First-principles data

At the HSE06 level, a dangling bond on a Si atom back-bonded to three Si atoms, with H added, near the interface between HfO2 and Si(001) (in the silicon, 0.6 Å away from interface 1 with HfO2, top (001) face) (remark: one site in one model; a lower structure may be missing; this method missed its lab check) shows an energy released on binding a free H atom, with the defect in charge state 0 both before and after of 3.29 eV, an energy gained on binding a free hydrogen atom when the Fermi level lies at silicon mid-gap of 3.29 eV and a binding energy relative to an isolated H atom with the Fermi level at the Si conduction band minimum (positive = bound) of 3.02 eV.